At the LDA level, As substituting for Te (next to 3 In) in AgIn5Te8 (P-42m) (1 in 16) (remark: doubtful) shows a net spin magnetisation per cell of 0.034 Bohr magnetons and a max. atomic spin moment ms of 0.003 Bohr magnetons.